crystal	case	theory	remark	result
TiN(100) (clean surface)	reaction Ru(acac)2(CO)2 → C12H13O6Ru* + H* (by C-H scission, with the H going to the surface's N; Ru(acac)2(CO)2 = bis(acetylacetonato)dicarbonylruthenium), at a gas pressure of 10 Pa, in a 1.78 nm² simulation cell	transition-state theory on rev-vdW-DF2//r²SCAN+rVV10	this method missed its lab check on sticking probabilities; the adsorbed molecule has a nearly broken bond; the product can fall back, so it assumes a further step that takes 1 s	log10 of the net rate per site in s⁻¹ at 150 °C, for this reaction in the absence of competing ones -11.7; log10 of the net rate per site in s⁻¹ at 250 °C, for this reaction in the absence of competing ones -10.0; log10 of the net rate per site in s⁻¹ at 350 °C, for this reaction in the absence of competing ones -8.8; log10 of the net rate per site in s⁻¹ at 450 °C, for this reaction in the absence of competing ones -8.0
bare (110) face of tungsten	reaction Ta(NtBu)(NMe2)3 → Ta(NtBu)(NMe2)2* + NMe2* (Ta(NtBu)(NMe2)3 = (tert-butylimido)tris(dimethylamido)tantalum) at a full inhibitor layer of aniline (bound by aniline → C6H6N* + ½ H2; 2.7 per nm²), at a gas pressure of 10 Pa, in a 1.48 nm² simulation cell	transition-state theory on optB88-vdW//r²SCAN+rVV10	not checked against measurements; the inhibitors move aside, over an unknown barrier; the product can fall back, so it assumes a further step that takes 1 s; with estimated vibrations	log10 of the net rate per site in s⁻¹ at 150 °C, for this reaction in the absence of competing ones -14.5; log10 of the net rate per site in s⁻¹ at 250 °C, for this reaction in the absence of competing ones -15.3; log10 of the net rate per site in s⁻¹ at 350 °C, for this reaction in the absence of competing ones -15.9
a-HfO₂ with an OH site density of 6.7 sites/nm²	reaction O-H* + HfI4 → O-HfI3* + HI at a full inhibitor layer of (dimethylamino)trimethylsilane (bound by SiMe3(NMe2) + H* → SiC3H9* + C2H7N; 2.5 per nm²), less one molecule per cell,, at a gas pressure of 10 Pa, in a 1.19 nm² simulation cell	transition-state theory on HSE06-D3(BJ)//r²SCAN+rVV10	not checked against measurements; a higher saddle may lie on the way; a lower path may exist; from a constrained structure, not a true saddle; one patch of a glass that a learned potential made; the rate leaves out the wait in a deeper state, so may be far too fast; the top may be a constrained point on the way into the layer; with estimated vibrations	log10 of the net rate per site in s⁻¹ at 150 °C, for this reaction in the absence of competing ones 0.3; log10 of the net rate per site in s⁻¹ at 250 °C, for this reaction in the absence of competing ones 2.7
a-SiO₂ with an OH site density of 4.1 sites/nm²	reaction [C6H5O3P]H* + Ru(EtCp)2 → [C6H5O3P]Ru(EtCp)* + EtCpH (Ru(EtCp)2 = bis(ethylcyclopentadienyl)ruthenium) at a full inhibitor layer of phenylphosphonic acid (bound by PhPO3H2 + OH* → PC6H6O3* + H2O; 3.4 per nm²), at a gas pressure of 10 Pa, in a 1.45 nm² simulation cell	transition-state theory on optB88-vdW//r²SCAN+rVV10	not checked against measurements; from a constrained structure, not a true saddle; one patch of a glass that a learned potential made; the slab has a lower form; with estimated vibrations	log10 of the net rate per site in s⁻¹ at 150 °C, for this reaction in the absence of competing ones -19.1; log10 of the net rate per site in s⁻¹ at 250 °C, for this reaction in the absence of competing ones -16.1; log10 of the net rate per site in s⁻¹ at 350 °C, for this reaction in the absence of competing ones -14.0